{"formula": "HfNbS₄", "sg": "P2/m", "xc": "PBE+D3(BJ)", "volume [Å³/atom]": 19.7}
{"formula": "SiGe3", "sg": "Cmcm", "xc": "PBEsol", "volume [Å³/atom]": 22.3}
{"formula": "Ga₂AlP₂As", "sg": "P3m1", "case": "neutral aluminum-on-gallium antisite defect (Al(Ga)) (next to 3 As and 1 P), 24-atom cell, from the pure elements", "xc": "rSCAN", "remark": "doubtful: it includes the strain energy of another functional's geometry", "formation energy [eV]": -0.40}
{"formula": "In₂GaNSb₂ (100)", "sg": "I-4m2", "case": "8.2 Å film", "xc": "PBEsol", "surface energy [J/m2]": 0.38}
{"formula": "Ti₄CN (100)", "sg": "Cmmm", "case": "14.1 Å film", "xc": "r2SCAN", "density of states within about 0.2 eV of the Fermi level [states/eV per atom]": 0.733}
{"formula": "SiGe₃N₄O₂", "sg": "P1", "xc": "SevenNet-0 (machine-learned potential)", "shear modulus (Hill average) [GPa]": 59.98, "Young's modulus (Hill average) [GPa]": 145.3, "highest zone-centre vibration of the computed cell [cm⁻¹]": 924.9, "energy of mixing from Ge2N2O and Si2N2O in the Cmc21 structure [meV/atom]": 2.103, "Poisson's ratio (Hill average)": 0.211, "longitudinal speed of sound in a polycrystal [km/s]": 6.364}
{"formula": "NiTi₂", "sg": "Fm-3m", "case": "neutral titanium-on-nickel antisite defect (Ti(Ni)), 24-atom cell", "xc": "LDA", "density of states within about 0.4 eV of the Fermi level [states/eV per atom]": 1.557}
{"formula": "ScInAl₂O₆", "sg": "R3", "case": "neutral indium-on-scandium antisite defect (In(Sc)), 40-atom cell, from the pure elements", "xc": "AM05", "remark": "doubtful: it includes the strain energy of another functional's geometry", "formation energy [eV]": 4.87}
{"formula": "marcasite FeS₂", "case": "chlorine-for-sulfur substitution (Cl(S)), 1 in 16", "xc": "r2SCAN", "remark": "doubtful", "calculated widest gap near the Fermi level [eV]": 0.504}
{"formula": "IrCu (11-20)", "sg": "P-6m2", "case": "8.0 Å film", "xc": "PBEsol", "density of states within about 0.2 eV of the Fermi level [states/eV per atom]": 1.078}
{"formula": "In₆TeSe₃S₂", "case": "two-dimensional (2D) nanosheet", "xc": "PBEsol", "ionization energy [eV]": 5.96}
{"formula": "Ag3Al4", "sg": "C2/m", "xc": "EAM (force field)", "remark": "doubtful: it relaxed to a cell whose proportions differ from the given one's by over 8%", "volume [Å³/atom]": 16.7}
{"formula": "InGa₂Al₂As₅ (11-20)", "sg": "R3m", "case": "8.1 Å film", "xc": "PBEsol", "electron affinity [eV]": 4.14}
{"formula": "karrooite (MgTi₂O₅)", "sg": "Cmcm", "case": "(001) surface, 5.0 Å film", "xc": "PBEsol", "surface energy [J/m2]": 1.36}
{"formula": "ordered Ge₀.₅Si₀.₅P (010)", "sg": "Cm", "case": "5.2 Å film", "xc": "BLYP", "density of states within about 0.2 eV of the Fermi level [states/eV per atom]": 0.498}
{"formula": "ordered In₀.₈Al₀.₂N", "sg": "C2/m", "xc": "PBEsol", "formation energy [eV/atom]": -0.08}
{"formula": "ordered ZnS₀.₅Se₀.₅", "sg": "P-4m2", "case": "cadmium-for-zinc substitution (Cd(Zn)) (next to 4 S), 1 in 16", "xc": "r2SCAN", "substitution energy [eV]": 0.43}
{"formula": "ordered SnSe₀.₅Te₀.₅ (11-20)", "sg": "R-3m", "case": "8.7 Å film", "xc": "LDA", "remark": "doubtful: it includes the strain energy of another functional's geometry", "surface energy [J/m2]": 0.37}
{"formula": "TiWC₂", "sg": "R-3m", "xc": "PBE", "remark": "doubtful: it includes the strain energy of another functional's geometry", "formation energy [eV/atom]": -0.45}
{"formula": "Al4Sb3P", "sg": "P-42m", "case": "neutral P-on-Al antisite, under -1% of biaxial strain in the (001) plane, 32-atom cell, from the pure elements", "xc": "PET-OMat-S (machine-learned potential)", "formation energy [eV]": 1.70}
{"formula": "YRh₂Ge₂ (100)", "sg": "I4/mmm", "case": "6.1 Å film", "xc": "r2SCAN+rVV10", "surface energy [J/m2]": 2.01}
{"formula": "PtNiAl₂ (110)", "sg": "Pmmm", "case": "4.2 Å film", "xc": "PBEsol", "work function [eV]": 4.85}
{"formula": "As₂S₃", "sg": "P-1", "case": "two-dimensional (2D) nanosheet, 2 layers", "observed": "bulk As2S3 (amorphous): optical gap 2.26 eV (298 K, photon energy where absorption coefficient is 100 cm-1)", "xc": "LDA", "calculated band gap [eV]": 1.78}
{"formula": "HfSnS₂Se₂", "sg": "P2/m", "case": "two-dimensional (2D) nanosheet, 4 layers", "xc": "LDA", "work function [eV]": 6.13}